{"compound": "LaCu2Ga2", "space_group": "P4/nmm", "method": "PBEsol", "enthalpy of formation [eV atom⁻¹]": -0.45}
{"compound": "BaSrYFeO6", "space_group": "F-43m", "method": "HSE06", "remark": "doubtful: it includes the strain energy of another functional's geometry", "enthalpy of formation [eV atom⁻¹]": -2.48}
{"compound": "Mg3SnSe2Te2", "space_group": "P4/mmm", "method": "PBEsol", "enthalpy of formation [eV atom⁻¹]": -0.79}
{"compound": "Ca4HgPb2", "space_group": "R-3m", "method": "PBEsol+D3(BJ)", "enthalpy of formation [eV atom⁻¹]": -0.65}